Calculated properties

Calculations on the gas-phase oxidative addition Rh(CH2CHCH2)(CO)2 + PH3 → RhH(CH2CHCH2)(PH2)(CO)2 with ωB97X-D3(BJ) (remark: a species has a lower, rearranged form) yield a Hirshfeld atomic charge q(Rh) in the product of 0.27 e.